Q: What does r²SCAN give for the Sc9Al3N2 (0001) surface (P-3m1, #164) (remark: on (0001), next to Al and Sc)?
A: The energy of H2's fragments side by side in r2SCAN is -1.67 eV.

Q: What does r²SCAN give for Mg14Ag13 (Pm-3m, #221)?
A: The density is 5.90 g/cm³, the energy above competing phases is 2 meV/atom, the cohesive energy is 2.47 eV/atom and the states at Fermi level is 0.28 per eV per atom.

Q: What does r²SCAN give for Y7HfSi8O28 (P1, #1)?
A: The density is 4.36 g/cm³, the energy above competing phases is 48 meV/atom and the cohesive energy is 6.89 eV/atom.

Q: What does r²SCAN give for kirchhoffite (CsSi2BO6)?
A: The magnetic moment is 0.00 μB/atom.